Q: What does DFT (PBEsol) give for manganese at the niobium position (MnNb) in niobium monosulfide in P3m1, No. 156 (on 1 of 18 sublattice sites)?
A: The substitution energy is 1.1 eV.

Task: estimate the MACE-MPA-0 (machine-learned potential) result for intermetallic CrRh5 in P-62m, No. 189.
Answer: frequency of the lowest Γ-point optical mode (negative values denote imaginary frequencies) 144.6 cm^-1

Q: What does HSE06 hybrid DFT give for neutral antisite titanium on the germanium sublattice (TiGe) (next to 5 Ge, 2 Mo and 3 Ti) in TiMo2Ge6 (titanium molybdenum germanide) in C222, No. 21 (supercell of 36 atoms)?
A: The density of states N(E) averaged over approximately E_F ± 0.4 eV is 0.277 states/eV per atom.

Q: What does optB88-vdW give for the (001) surface plane of Ge3Si3Ta2W in C2, No. 5 (19.8 Å thin film)?
A: The vacuum work function is 4.5 eV.